DFT results

When an O atom (bonded to 2 In and 2 Zn; 3.98 Å from the defect) at an O vacancy holding one H (charge +1; as H on metal; the missing O was bonded to 3 In and 1 Zn; nearest metals Zn at 1.9 Å, In at 2.2 Å, In at 2.6 Å, In at 2.7 Å and Zn at 2.7 Å) in a-In-Zn-O (cation ratio In:Zn = 1:1) is calculated with HSE06 on r2SCAN geometries (remark: such values missed their lab check; a learned potential made the glass), the C_Q(¹⁷O) is 2.99 MHz.

When an O atom (bonded to 1 In and 3 Zn at 2.00 to 2.17 Å) in amorphous In-Zn oxide (In:Zn = 1:3) (defect-free, quenched sample 2) is calculated with r2SCAN with semicore states (remark: such values missed their lab check; a learned potential made the glass), the C_Q(¹⁷O) is 2.98 MHz.

We ran HSE06 on r2SCAN geometries on an O atom (bonded to 1 Ga and 3 Zn at 1.86 to 2.09 Å) in amorphous In-Ga-Zn-O (In:Ga:Zn = 1:1:4) (quenched structure 1, no defects) (remark: such values missed their lab check; a learned potential made the glass) and found that its C_Q(¹⁷O) is 2.26 MHz.

When an O atom (bonded to 3 Ga; 2.67 Å from the defect) at an O vacancy holding one H (charge -1; as H on metal; the missing O was bonded to 3 Ga; nearest metals Ga at 2.1 Å, Ga at 2.2 Å, Ga at 2.3 Å, Ga at 3.1 Å and Ga at 3.7 Å) in amorphous In-Ga oxide (In:Ga = 1:5) is calculated with HSE06 on r2SCAN geometries (remark: such values missed their lab check; a learned potential made the glass; metals trap two of the electrons, and in HSE06 such forms are almost never as stable as charge +1; includes a lasting rearrangement of the glass), the C_Q(¹⁷O) is 5.10 MHz.

When an O atom (bonded to 1 In and 2 Ga; 3.95 Å from the defect) at an O vacancy holding one H (charge -1; as H on metal; the missing O was bonded to 1 Ga and 3 Zn; nearest metals Zn at 1.7 Å, Zn at 1.8 Å, Zn at 2.3 Å, Ga at 2.8 Å and In at 3.5 Å) in amorphous In-Ga-Zn-O (In:Ga:Zn = 1:2:1) is calculated with HSE06 on r2SCAN geometries (remark: such values missed their lab check; a learned potential made the glass; metals trap two of the electrons, and in HSE06 such forms are almost never as stable as charge +1), the C_Q(¹⁷O) is 6.01 MHz.

When an O atom (bonded to 2 In, 1 Ga and 1 Zn; 2.94 Å from the defect) at an O vacancy (charge +2; the missing O was bonded to 2 In and 2 Ga; nearest metals Ga at 2.0 Å, Ga at 2.3 Å, In at 2.5 Å, In at 2.5 Å and Ga at 3.0 Å) in amorphous InGaZnO4 cooled from the melt at 3 K/ps is calculated with LAK on r2SCAN geometries (remark: such values missed their lab check; a learned potential made the glass), the C_Q(¹⁷O) is 4.08 MHz.

When an O atom (bonded to 1 In, 1 Ga and 1 Zn at 1.81 to 2.17 Å) (the lower in coupling of 2 such) in amorphous In-Ga-Zn-O (In:Ga:Zn = 3:1:2) (quenched structure 7, no defects) is calculated with r2SCAN with semicore states (remark: such values missed their lab check; a learned potential made the glass), the C_Q(¹⁷O) is 4.40 MHz.

When an O atom (bonded to 4 Zn at 1.93 to 2.04 Å) in amorphous In-Ga-Zn-O (In:Ga:Zn = 1:1:2) (quenched structure 5, no defects) is calculated with DFT (r2SCAN) (remark: such values missed their lab check; a learned potential made the glass), the C_Q(¹⁷O) is 1.59 MHz and the electric field gradient asymmetry parameter is 0.58.

When an O atom (bonded to 2 In and 2 Zn; 2.86 Å from the defect) at an O vacancy holding one H (charge -1; as H on metal; the missing O was bonded to 2 In and 1 Ga; nearest metals In at 1.9 Å, In at 2.1 Å, Ga at 2.9 Å, In at 3.1 Å and Ga at 3.2 Å) in amorphous In-Ga-Zn-O (In:Ga:Zn = 4:2:3) is calculated with DFT (r2SCAN) (remark: such values missed their lab check; a learned potential made the glass; it may ionize in a larger cell; metals trap two of the electrons, and in HSE06 such forms are almost never as stable as charge +1; includes a lasting rearrangement of the glass), the C_Q(¹⁷O) is -3.00 MHz and the electric field gradient asymmetry parameter is 0.15.

We ran HSE06 on r2SCAN geometries on an O atom (bonded to 2 In and 1 Ga; 2.76 Å from the defect) at an O vacancy holding two H (charge 0; as two H on metals; the missing O was bonded to 3 In and 1 Ga; nearest metals Ga at 1.9 Å, In at 2.3 Å, In at 2.6 Å, In at 2.6 Å and Ga at 3.3 Å) in amorphous In-Ga-Zn-O (In:Ga:Zn = 2:1:2) (remark: such values missed their lab check; a learned potential made the glass) and found that its C_Q(¹⁷O) is 5.85 MHz.

When an O atom (bonded to 4 Zn; 3.57 Å from the defect) (the lower in coupling of 2 such) at an O vacancy holding one H (charge -1; as H on metal; the missing O was bonded to 4 Zn; nearest metals Zn at 1.4 Å, Zn at 1.6 Å, Zn at 1.8 Å, Zn at 2.2 Å and Zn at 3.6 Å) in a-Ga-Zn-O (cation ratio Ga:Zn = 1:5) is calculated with HSE06 on r2SCAN geometries (remark: such values missed their lab check; a learned potential made the glass; metals trap two of the electrons, and in HSE06 such forms are almost never as stable as charge +1), the C_Q(¹⁷O) is -3.06 MHz.

When an O atom (bonded to 2 In and 1 Zn; 3.78 Å from the defect) at interstitial H (charge +1; as a hydroxyl; nearest metals Zn at 2.5 Å, In at 2.5 Å, In at 2.7 Å, In at 2.7 Å and In at 2.8 Å) in a-In-Zn-O (cation ratio In:Zn = 1:2) is calculated with HSE06 on r2SCAN geometries (remark: such values missed their lab check; a learned potential made the glass), the C_Q(¹⁷O) is 4.83 MHz.

When an O atom (bonded to 1 In and 3 Zn; 3.74 Å from the defect) at an O vacancy (charge 0; the missing O was bonded to 1 In, 2 Ga and 1 Zn; nearest metals Ga at 1.7 Å, Ga at 1.7 Å, Zn at 1.8 Å, In at 2.7 Å and Ga at 3.2 Å) in amorphous In-Ga-Zn-O (In:Ga:Zn = 1:3:6) is calculated with LAK on r2SCAN geometries (remark: such values missed their lab check; a learned potential made the glass), the C_Q(¹⁷O) is 1.57 MHz.

We ran DFT (r2SCAN) on an O atom (bonded to 2 In and 1 Ga at 1.84 to 2.18 Å) in a-In-Ga-O (cation ratio In:Ga = 2:1) (quenched structure 2, no defects) (remark: such values missed their lab check; a learned potential made the glass) and found that its C_Q(¹⁷O) is 5.75 MHz and its electric field gradient asymmetry parameter is 0.68.

We ran LAK on r2SCAN geometries on an O atom (bonded to 3 In at 2.05 to 2.16 Å) in amorphous In-Ga-Zn oxide (In:Ga:Zn = 4:1:1) (defect-free, quenched sample 2) (remark: such values missed their lab check; a learned potential made the glass; the sign means little, as η is near 1) and found that its C_Q(¹⁷O) is -4.02 MHz.

When an O atom (bonded to 4 In and 1 Zn; 2.96 Å from the defect) at interstitial H (charge +1; as a hydroxyl; nearest metals In at 2.4 Å, Zn at 2.5 Å, In at 2.6 Å, Zn at 2.9 Å and In at 3.2 Å) in a-In-Zn-O (cation ratio In:Zn = 5:1) is calculated with HSE06 on r2SCAN geometries (remark: such values missed their lab check; a learned potential made the glass), the C_Q(¹⁷O) is 1.06 MHz.

When an O atom (bonded to 3 Ga; 3.93 Å from the defect) at an O vacancy (charge 0; the missing O was bonded to 3 Ga; nearest metals Ga at 1.5 Å, Ga at 1.6 Å, Ga at 2.2 Å, Ga at 3.4 Å and Ga at 3.7 Å) in amorphous Ga-Zn oxide (Ga:Zn = 5:1) is calculated with DFT (r2SCAN) (remark: such values missed their lab check; a learned potential made the glass), the C_Q(¹⁷O) is 4.71 MHz and the electric field gradient asymmetry parameter is 0.29.

When an O atom (bonded to 3 In; 2.80 Å from the defect) at an O vacancy (charge +2; the missing O was bonded to 3 In and 1 Zn; nearest metals In at 2.4 Å, Zn at 2.5 Å, In at 2.6 Å, In at 2.6 Å and In at 3.4 Å) in amorphous In-Ga-Zn-O (In:Ga:Zn = 2:1:1) is calculated with LAK on r2SCAN geometries (remark: such values missed their lab check; a learned potential made the glass), the C_Q(¹⁷O) is 4.83 MHz.

When an O atom (bonded to 1 In and 2 Ga; 3.57 Å from the defect) at interstitial H (charge -1; as a hydroxyl; nearest metals Ga at 2.4 Å, In at 2.5 Å, In at 2.8 Å, Ga at 2.9 Å and Ga at 3.0 Å) in a-In-Ga-O (cation ratio In:Ga = 1:2) is calculated with HSE06 on r2SCAN geometries (remark: such values missed their lab check; a learned potential made the glass; it may ionize in a larger cell; metals trap two of the electrons, and in HSE06 such forms are almost never as stable as charge +1), the C_Q(¹⁷O) is -5.30 MHz.

When an O atom (bonded to 2 In and 2 Zn; 3.00 Å from the defect) at an O vacancy (charge +2; the missing O was bonded to 1 In, 1 Ga and 2 Zn; nearest metals Zn at 2.1 Å, Zn at 2.1 Å, In at 2.4 Å, Ga at 2.6 Å and In at 3.0 Å) in amorphous In-Ga-Zn-O (In:Ga:Zn = 2:1:3) is calculated with DFT (r2SCAN) (remark: such values missed their lab check; a learned potential made the glass), the C_Q(¹⁷O) is 2.80 MHz and the electric field gradient asymmetry parameter is 0.58.

We ran LAK on r2SCAN geometries on an O atom (bonded to 3 In and 1 Zn; 2.86 Å from the defect) at an O vacancy holding two H (charge +2; as one H on metal and a hydroxyl; the missing O was bonded to 3 In and 1 Zn; nearest metals In at 1.9 Å, In at 2.3 Å, Zn at 2.6 Å, In at 2.8 Å and In at 3.4 Å) in amorphous In-Ga-Zn-O (In:Ga:Zn = 10:1:1) (remark: such values missed their lab check; a learned potential made the glass; the sign means little, as η is near 1) and found that its C_Q(¹⁷O) is -3.81 MHz.

We ran DFT (r2SCAN) on an O atom (bonded to 2 In and 2 Zn; to 2 In and 1 Zn without the defect; 3.82 Å from the defect) at an O vacancy holding one H (charge -1; as H on metal; the missing O was bonded to 2 In and 2 Zn; nearest metals In at 1.6 Å, In at 1.9 Å, In at 2.5 Å, Zn at 2.5 Å and Zn at 2.8 Å) in amorphous In-Ga-Zn oxide (In:Ga:Zn = 5:1:6) (remark: such values missed their lab check; a learned potential made the glass; it may ionize in a larger cell; metals trap two of the electrons, and in HSE06 such forms are almost never as stable as charge +1; includes a lasting rearrangement of the glass) and found that its C_Q(¹⁷O) is 2.18 MHz and its electric field gradient asymmetry parameter is 0.57.

We ran HSE06 on r2SCAN geometries on an O atom (bonded to 3 Ga; to 4 Ga without the defect; 2.45 Å from the defect) at interstitial H (charge -1; as H on metal; nearest metals Ga at 1.6 Å, Ga at 1.7 Å, Ga at 2.5 Å, Ga at 2.6 Å and Ga at 3.2 Å) in Ga2O3 (amorphous) (remark: such values missed their lab check; a learned potential made the glass; usually not the lowest form at this charge) and found that its C_Q(¹⁷O) is 4.46 MHz.

When an O atom (bonded to 1 In, 1 Ga and 1 Zn; 1.83 Å from the defect) at interstitial H (charge -1; as a hydroxyl; nearest metals Ga at 2.5 Å, Zn at 2.5 Å, Ga at 2.6 Å, In at 3.0 Å and Zn at 3.4 Å) in amorphous In-Ga-Zn oxide (In:Ga:Zn = 1:3:2) is calculated with HSE06 on r2SCAN geometries (remark: such values missed their lab check; a learned potential made the glass; metals trap two of the electrons, and in HSE06 such forms are almost never as stable as charge +1), the C_Q(¹⁷O) is 3.93 MHz.

We ran DFT (r2SCAN) on an O atom (bonded to 3 In; 3.30 Å from the defect) at an O vacancy (charge +2; the missing O was bonded to 4 In; nearest metals In at 2.2 Å, In at 2.5 Å, In at 2.9 Å, In at 3.0 Å and In at 3.6 Å) in In2O3 (amorphous) (remark: such values missed their lab check; a learned potential made the glass) and found that its C_Q(¹⁷O) is 5.94 MHz and its electric field gradient asymmetry parameter is 0.27.

We ran HSE06 on r2SCAN geometries on an O atom (bonded to 3 In and 1 Zn; 3.38 Å from the defect) at interstitial H (charge -1; as a hydroxyl; nearest metals In at 2.5 Å, In at 2.7 Å, Ga at 2.8 Å, In at 2.8 Å and In at 2.9 Å) in amorphous In-Ga-Zn-O (In:Ga:Zn = 2:2:1) (remark: such values missed their lab check; a learned potential made the glass; metals trap two of the electrons, and in HSE06 such forms are almost never as stable as charge +1) and found that its C_Q(¹⁷O) is -2.45 MHz.

When an O atom (bonded to 4 In at 2.11 to 2.34 Å) in a-In-Ga-O (cation ratio In:Ga = 3:1) (quenched structure 4, no defects) is calculated with HSE06 on r2SCAN geometries (remark: such values missed their lab check; a learned potential made the glass), the C_Q(¹⁷O) is 3.15 MHz.

We ran LAK on r2SCAN geometries on an O atom (bonded to 3 In and 1 Ga; 3.62 Å from the defect) at interstitial H (charge -1; as H on metal; nearest metals Ga at 1.5 Å, In at 1.9 Å, In at 3.1 Å, Ga at 3.2 Å and Ga at 3.2 Å) in a-In-Ga-O (cation ratio In:Ga = 1:1) (remark: such values missed their lab check; a learned potential made the glass; usually not the lowest form at this charge) and found that its C_Q(¹⁷O) is 3.32 MHz.

When an O atom (bonded to 1 In and 3 Zn; 3.08 Å from the defect) at interstitial H (charge +1; as a hydroxyl; nearest metals Zn at 2.4 Å, Zn at 2.4 Å, In at 2.6 Å, Zn at 2.8 Å and Zn at 2.9 Å) in amorphous In-Ga-Zn-O (In:Ga:Zn = 3:1:1) is calculated with LAK on r2SCAN geometries (remark: such values missed their lab check; a learned potential made the glass), the C_Q(¹⁷O) is 1.92 MHz.